Within DFT (LDA), wurtzite GaN with Zn on 8.33% of the cation sites and Zr on 8.33% of the cation sites ((0001) film at +2% biaxial strain, one quasi-random Ga40Zn4Zr4N48 cell, single domain) (remark: not checked against measurements) is found to have a stiffness matrix element C11 of 301 GPa, a stiffness matrix element C12 of 115 GPa, a stiffness matrix element C13 of 102 GPa, a stiffness matrix element C33 of 302 GPa and a stiffness matrix element C44 of 87 GPa.